Simulation summary

When SrGeCO (P3m1, No. 156) is calculated with PBE+D3(BJ), the heat of formation is -0.8 eV per atom.

We ran GGA-PBEsol on RuFe (Cmmm) and found that its heat of formation is 0.3 eV per atom.

When α-quartz germanium(IV) oxide is calculated with r²SCAN (remark: doubtful: it includes the strain energy of another functional's geometry), the heat of formation is -1.7 eV per atom. In experiments on GeO2 (P3221), the formation enthalpy is -551 kJ/mol (hexagonal, 298 K).

When indium gallium aluminum selenide (InGa$_{2}$AlSe$_{4}$) (P3m1, No. 156) is calculated with vdW-DF-cx, the heat of formation is -0.6 eV per atom.